Simulation summary

Compound, Space group, System, Functional, Difference in total cell magnetic moment (with minus without one interstitial Be atom) [μ_B]
YHf3N4, P63/mmc, interstitial Be, DFT-r2SCAN, 0.00
V5C2, C2/c, Be interstitial, DFT-r2SCAN, 0.00